Simulation summary

InGaZnO4 (IGZO) (No. 10), Sn–Zn defect pair (Sn(In)–Zn(Ga)), ordered cations, ground-state configuration in each charge state by HSE06 hybrid DFT (remark: the supercell may bias an open shell's anisotropy; not checked against measurements) -> change in defect formation energy at -1.5% volumetric strain under hydrostatic deformation, charge state +1, Fermi level at the VBM 65 meV, change in defect formation energy at +1.5% volumetric strain under hydrostatic deformation, charge state +1, Fermi level at the VBM -68 meV, E_form(ε_biax = -2%) − E_form(ε_biax = 0), (001) plane, q = +1, EF = EV -106 meV, E_form(ε_biax = +2%) − E_form(ε_biax = 0), (001) plane, q = +1, EF = EV 162 meV, change in defect formation energy at -1% strain under uniaxial stress along [100], charge state +1, Fermi level at the VBM -13 meV, change in defect formation energy at +1% strain under uniaxial stress along [100], charge state +1, Fermi level at the VBM 13 meV
Si (silicon), B–Ga defect pair (B(Si)–Ga(Si)), lowest-energy configuration for each charge state by HSE06 hybrid DFT (remark: the spin is unsure) -> formation energy change ΔE_form of the defect in charge state 0 for a -1.5% hydrostatic change in cell volume -68 meV, formation energy change ΔE_form of the defect in charge state 0 for a +1.5% hydrostatic change in cell volume 54 meV, ΔEf at +2% biaxial strain in the (001) plane, lowest-energy defect orientation, q = 0 54 meV, E_form(ε = -1%) − E_form(ε = 0), uniaxial σ ∥ [110], q = 0, lowest-energy orientation -55 meV, E_form(ε = +1%) − E_form(ε = 0), uniaxial σ ∥ [110], q = 0, lowest-energy orientation 9 meV
Cu (Fm-3m), Mn on Cu's site by DFT (PBEsol) (remark: this method missed its lab check) -> hydrostatic strain-induced shift in formation energy at ΔV/V = -1.5% 36 meV, hydrostatic strain-induced shift in formation energy at ΔV/V = +1.5% -35 meV, change in defect formation energy at -2% biaxial strain in the (111) plane 58 meV, change in defect formation energy at +2% biaxial strain in the (111) plane -60 meV, ΔE^f (σ ∥ [100], ε = -1%) 3 meV, ΔE^f (σ ∥ [100], ε = +1%) -5 meV
bixbyite yttria, Cu at the Y position (Cu(Y)), lowest-energy configuration for each charge state by HSE06 hybrid DFT (remark: the supercell may bias an open shell's anisotropy; not checked against measurements) -> formation energy change ΔE_form of the defect in charge state 0 for a -1.5% hydrostatic change in cell volume -179 meV, formation energy change ΔE_form of the defect in charge state 0 for a +1.5% hydrostatic change in cell volume 166 meV, ΔEf at -2% biaxial strain in the (001) plane, lowest-energy defect orientation, q = 0 -256 meV, ΔEf at +2% biaxial strain in the (001) plane, lowest-energy defect orientation, q = 0 212 meV, E_form(ε = -1%) − E_form(ε = 0), uniaxial σ ∥ [110], q = 0, lowest-energy orientation -65 meV, E_form(ε = +1%) − E_form(ε = 0), uniaxial σ ∥ [110], q = 0, lowest-energy orientation 29 meV
wurtzite GaN (P63mc), Li on Ga's site next to interstitial F, in its lowest form at each charge by HSE06 hybrid DFT (remark: the pair may not be bound; not checked against measurements) -> change in defect formation energy at -1.5% volumetric strain under hydrostatic deformation, charge state -3, Fermi level at the VBM 226 meV, change in defect formation energy at +1.5% volumetric strain under hydrostatic deformation, charge state -3, Fermi level at the VBM -230 meV, E_form(ε_biax = -2%) − E_form(ε_biax = 0), (001) plane, q = -3, EF = EV 218 meV, E_form(ε_biax = +2%) − E_form(ε_biax = 0), (001) plane, q = -3, EF = EV -739 meV, change in defect formation energy at -1% strain under uniaxial stress along [100] for charge state -3, most favorable orientation, Fermi level at the VBM -73 meV, change in defect formation energy at +1% strain under uniaxial stress along [100] for charge state -3, most favorable orientation, Fermi level at the VBM -168 meV
α-quartz SiO2 (P3221), Sn on Si's site, in its lowest form at each charge by HSE06 hybrid DFT (remark: not checked against measurements) -> formation energy change ΔE_form of the defect in charge state 0 for a -1.5% hydrostatic change in cell volume 40 meV, formation energy change ΔE_form of the defect in charge state 0 for a +1.5% hydrostatic change in cell volume -36 meV, formation energy at -2% (001) biaxial strain relative to the unstrained crystal, q = 0 98 meV, formation energy at +2% (001) biaxial strain relative to the unstrained crystal, q = 0 -85 meV, E_form(ε = -1%) − E_form(ε = 0), uniaxial σ ∥ [100], q = 0, lowest-energy orientation -9 meV, E_form(ε = +1%) − E_form(ε = 0), uniaxial σ ∥ [100], q = 0, lowest-energy orientation -39 meV
Rh (rhodium metal), substitutional Be atom (Be(Rh)) by DFT (PBEsol) (remark: this method missed its lab check) -> hydrostatic strain-induced shift in formation energy at ΔV/V = -1.5% -103 meV, hydrostatic strain-induced shift in formation energy at ΔV/V = +1.5% 93 meV, change in defect formation energy at -2% biaxial strain in the (111) plane -243 meV, change in defect formation energy at +2% biaxial strain in the (111) plane 147 meV, ΔE^f (σ ∥ [100], ε = -1%) -31 meV, ΔE^f (σ ∥ [100], ε = +1%) 20 meV
B2 RuAl (Pm-3m), Sn on Ru's site by DFT (PBEsol) (remark: not checked against measurements) -> hydrostatic strain-induced shift in formation energy at ΔV/V = -1.5% 174 meV, hydrostatic strain-induced shift in formation energy at ΔV/V = +1.5% -172 meV, change in defect formation energy at -2% biaxial strain in the (001) plane 243 meV, change in defect formation energy at +2% biaxial strain in the (001) plane -235 meV, ΔE^f (σ ∥ [100], ε = -1%) 41 meV, ΔE^f (σ ∥ [100], ε = +1%) -41 meV
MgO (magnesium oxide), Y at the Mg position (Y(Mg)), lowest-energy configuration for each charge state by HSE06 hybrid DFT (remark: not checked against measurements) -> change in defect formation energy at -1.5% volumetric strain under hydrostatic deformation, charge state +1, Fermi level at the VBM 199 meV, change in defect formation energy at +1.5% volumetric strain under hydrostatic deformation, charge state +1, Fermi level at the VBM -191 meV, E_form(ε_biax = -2%) − E_form(ε_biax = 0), (001) plane, q = +1, EF = EV 447 meV, E_form(ε_biax = +2%) − E_form(ε_biax = 0), (001) plane, q = +1, EF = EV -287 meV, change in defect formation energy at -1% strain under uniaxial stress along [110], charge state +1, Fermi level at the VBM 119 meV, change in defect formation energy at +1% strain under uniaxial stress along [110], charge state +1, Fermi level at the VBM -37 meV
bixbyite indium(III) oxide, Si–vacancy defect pair (Si(In)–Va(In)), lowest-energy configuration for each charge state by HSE06 hybrid DFT (remark: not checked against measurements) -> change in defect formation energy at -1.5% volumetric strain under hydrostatic deformation, charge state -2, Fermi level at the VBM 12 meV, change in defect formation energy at +1.5% volumetric strain under hydrostatic deformation, charge state -2, Fermi level at the VBM -40 meV, formation energy shift for q = -2 at EF = EV under -2% in-plane biaxial strain on (001), energetically preferred orientation -254 meV, formation energy shift for q = -2 at EF = EV under +2% in-plane biaxial strain on (001), energetically preferred orientation -355 meV, change in defect formation energy at -1% strain under uniaxial stress along [110] for charge state -2, most favorable orientation, Fermi level at the VBM -108 meV, change in defect formation energy at +1% strain under uniaxial stress along [110] for charge state -2, most favorable orientation, Fermi level at the VBM -149 meV
C (carbon) (No. 227), divacancy (Va(C)–Va(C)), lowest-energy configuration for each charge state by HSE06 hybrid DFT (remark: the spin is unsure) -> change in defect formation energy at -1.5% volumetric strain under hydrostatic deformation, charge state -1, Fermi level at the VBM -23 meV, change in defect formation energy at +1.5% volumetric strain under hydrostatic deformation, charge state -1, Fermi level at the VBM -1 meV, formation energy shift for q = -1 at EF = EV under +2% in-plane biaxial strain on (001), energetically preferred orientation -431 meV, change in defect formation energy at -1% strain under uniaxial stress along [110] for charge state -1, most favorable orientation, Fermi level at the VBM -126 meV, change in defect formation energy at +1% strain under uniaxial stress along [110] for charge state -1, most favorable orientation, Fermi level at the VBM -131 meV
tetragonal germania, Cu at the Ge position (Cu(Ge)), lowest-energy configuration for each charge state by HSE06 hybrid DFT (remark: the supercell may bias an open shell's anisotropy; not checked against measurements) -> change in defect formation energy at -1.5% volumetric strain under hydrostatic deformation, charge state -2, Fermi level at the VBM 194 meV, change in defect formation energy at +1.5% volumetric strain under hydrostatic deformation, charge state -2, Fermi level at the VBM -195 meV, E_form(ε_biax = +2%) − E_form(ε_biax = 0), (001) plane, q = -2, EF = EV -374 meV, change in defect formation energy at -1% strain under uniaxial stress along [100], charge state -2, Fermi level at the VBM 65 meV, change in defect formation energy at +1% strain under uniaxial stress along [100], charge state -2, Fermi level at the VBM -46 meV